First-principles data

Task: estimate the HSE06 ΔSCF on r²SCAN+rVV10 geometries result for a surface Al atom (bonded to 3 O, and to 2 Cl of the adsorbate; 0.5 Å above the adsorbate-free surface's top heavy atom) beside reacted Si2Cl6 (split into Cl5Si2 (on Al and O) and Cl (on Al)) on bare α-Al2O3(0001) (coverage 0.73 per nm²) (remark: its lab check passed, but had no case like this; other products may be lower).
Answer: core-level Al 2p3/2 binding-energy shift (relative to the substrate's own line) 0.68 eV